First-principles data

HSE06 run on lithium yttrium lutetium sulfide Li2YLuS4 in #119 (remark: doubtful: it includes the strain energy of another functional's geometry) finished: ΔH_mix relative to LiLuS2 (I41/amd) and LiYS2 (I41/amd) = 1.309 meV atom⁻¹